Calculated properties

scalar-relativistic CCSD(T) run on neutral Sc atom interacting with a neutral W atom in vacuum, lowest electronic state found, relative to the separated-atom limit (remark: not checked against measurements; lacks spin-orbit coupling, which matters here) finished: E_int at R = 1 Å = 133.6 eV, E_int at R = 1.1 Å = 82.67 eV, E_int at R = 1.2 Å = 51.15 eV, E_int at R = 1.3 Å = 30.81 eV, E_int at R = 1.4 Å = 17.87 eV, E_int at R = 1.5 Å = 9.819 eV
scalar-relativistic Hartree-Fock run on neutral Ne atom interacting with a neutral Ti atom in vacuum, lowest electronic state found, relative to the separated-atom limit (remark: not checked against measurements) finished: E_int at R = 0.9 Å = 71.23 eV, E_int at R = 1 Å = 48.97 eV, E_int at R = 1.1 Å = 33.24 eV, E_int at R = 1.2 Å = 22.18 eV, E_int at R = 1.3 Å = 14.72 eV, E_int at R = 1.4 Å = 9.670 eV
scalar-relativistic r2SCAN run on neutral F atom interacting with a neutral La atom in vacuum, lowest electronic state found, relative to the separated-atom limit (remark: not checked against measurements) finished: E_int at R = 0.6 Å = 547.0 eV, E_int at R = 0.7 Å = 333.8 eV
scalar-relativistic Hartree-Fock run on neutral Na atom interacting with a neutral In atom in vacuum, lowest electronic state found, relative to the separated-atom limit (remark: not checked against measurements) finished: E_int at R = 1.8 Å = 5.138 eV, E_int at R = 2 Å = 2.950 eV, E_int at R = 2.2 Å = 1.538 eV, E_int at R = 2.4 Å = 0.699 eV, E_int at R = 2.6 Å = 0.228 eV
scalar-relativistic r2SCAN run on an isolated pair of neutral Sr and Cd atoms, lowest electronic state found, relative to the separate atoms (remark: not checked against measurements) finished: E_int at R = 0.7 Å = 918.6 eV, E_int at R = 0.8 Å = 556.0 eV, E_int at R = 0.9 Å = 338.7 eV, E_int at R = 1 Å = 212.7 eV, E_int at R = 1.1 Å = 138.1 eV, E_int at R = 1.2 Å = 92.08 eV
scalar-relativistic PBE0 run on neutral P atom interacting with a neutral W atom in vacuum, lowest electronic state found, relative to the separated-atom limit (remark: not checked against measurements) finished: E_int at R = 0.25 Å = 10299.8 eV, E_int at R = 0.3 Å = 6554.5 eV, E_int at R = 0.35 Å = 4386.1 eV, E_int at R = 0.4 Å = 3046.4 eV, E_int at R = 0.45 Å = 2160.7 eV, E_int at R = 0.5 Å = 1552.7 eV
scalar-relativistic ωB97M-V run on neutral K atom interacting with a neutral Ni atom in vacuum, lowest electronic state found, relative to the separated-atom limit (remark: not checked against measurements) finished: E_int at R = 1.8 Å = 1.373 eV, E_int at R = 2 Å = 0.339 eV, E_int at R = 2.2 Å = -0.543 eV
scalar-relativistic LDA run on neutral Kr atom interacting with a neutral La atom in vacuum, lowest electronic state found, relative to the separated-atom limit (remark: not checked against measurements) finished: E_int at R = 0.35 Å = 7906.1 eV, E_int at R = 0.4 Å = 5400.1 eV, E_int at R = 0.45 Å = 3833.3 eV, E_int at R = 0.5 Å = 2823.3 eV, E_int at R = 0.6 Å = 1635.8 eV, E_int at R = 0.7 Å = 965.9 eV
scalar-relativistic LDA run on an isolated pair of neutral P and Ba atoms, lowest electronic state found, relative to the separate atoms (remark: not checked against measurements) finished: E_int at R = 0.6 Å = 871.7 eV, E_int at R = 0.7 Å = 525.6 eV, E_int at R = 0.8 Å = 334.7 eV, E_int at R = 0.9 Å = 226.5 eV, E_int at R = 1 Å = 157.3 eV, E_int at R = 1.1 Å = 108.0 eV
scalar-relativistic r2SCAN run on neutral P atom interacting with a neutral Os atom in vacuum, lowest electronic state found, relative to the separated-atom limit (remark: not checked against measurements) finished: E_int at R = 0.25 Å = 10550.1 eV, E_int at R = 0.3 Å = 6731.3 eV, E_int at R = 0.35 Å = 4512.0 eV, E_int at R = 0.4 Å = 3133.6 eV, E_int at R = 0.45 Å = 2218.7 eV, E_int at R = 0.5 Å = 1596.8 eV
scalar-relativistic CCSD(T) run on neutral Ti atom interacting with a neutral Br atom in vacuum, lowest electronic state found, relative to the separated-atom limit (remark: not checked against measurements) finished: E_int at R = 0.4 Å = 2617.0 eV, E_int at R = 0.45 Å = 1829.5 eV, E_int at R = 0.5 Å = 1318.0 eV, E_int at R = 0.6 Å = 746.3 eV, E_int at R = 0.7 Å = 459.6 eV, E_int at R = 0.8 Å = 293.8 eV
scalar-relativistic CCSD(T) run on neutral H atom interacting with a neutral W atom in vacuum, lowest electronic state found, relative to the separated-atom limit (remark: not checked against measurements) finished: E_int at R = 0.3 Å = 496.2 eV, E_int at R = 0.35 Å = 340.5 eV, E_int at R = 0.4 Å = 241.9 eV
scalar-relativistic r2SCAN run on neutral P atom interacting with a neutral Br atom in vacuum, lowest electronic state found, relative to the separated-atom limit (remark: not checked against measurements) finished: E_int at R = 0.2 Å = 9873.0 eV, E_int at R = 0.25 Å = 6111.9 eV, E_int at R = 0.3 Å = 3964.5 eV, E_int at R = 0.35 Å = 2701.3 eV, E_int at R = 0.4 Å = 1926.9 eV, E_int at R = 0.45 Å = 1425.5 eV
scalar-relativistic CCSD(T) run on neutral C atom interacting with a neutral In atom in vacuum, lowest electronic state found, relative to the separated-atom limit (remark: not checked against measurements) finished: E_int at R = 1 Å = 48.43 eV, E_int at R = 1.1 Å = 30.99 eV, E_int at R = 1.2 Å = 19.59 eV, E_int at R = 1.3 Å = 11.99 eV, E_int at R = 1.4 Å = 6.857 eV, E_int at R = 1.5 Å = 3.460 eV
scalar-relativistic Hartree-Fock run on an isolated pair of neutral Nb and Os atoms, lowest electronic state found, relative to the separate atoms (remark: not checked against measurements; lacks spin-orbit coupling, which matters here) finished: E_int at R = 1.1 Å = 137.5 eV, E_int at R = 1.2 Å = 82.94 eV, E_int at R = 1.3 Å = 49.76 eV, E_int at R = 1.4 Å = 29.54 eV, E_int at R = 1.5 Å = 17.46 eV, E_int at R = 1.6 Å = 10.33 eV
scalar-relativistic r2SCAN run on neutral Mg atom interacting with a neutral In atom in vacuum, lowest electronic state found, relative to the separated-atom limit (remark: not checked against measurements) finished: E_int at R = 0.5 Å = 1126.1 eV, E_int at R = 0.6 Å = 644.9 eV, E_int at R = 0.7 Å = 396.9 eV, E_int at R = 0.8 Å = 256.7 eV, E_int at R = 0.9 Å = 164.0 eV, E_int at R = 1 Å = 103.4 eV